Calculated properties

α-cristobalite SiO2(101) surface with 4.9 single silanol groups per nm², band of the antisymmetric Hf-N stretch of N bonded to two C and Hf (mixed with the rock of CH3 bonded to N; symmetric N-C stretch of CH3 bonded to N; one mode per cell) at the reacting site after the step O-H* + HfCp(NMe2)3 → O-Hf(NMe2)3* + CpH, cell covering 1.6 square nanometres | r2SCAN+rVV10 (remark: the product may have lower forms) | mean bond length ⟨r⟩ of the stretching bonds: 2.033 Å | Cartesian interatomic force constant along the bond: 17.9 eV/Å² | assigned motion's contribution to the vibrational band: 45 %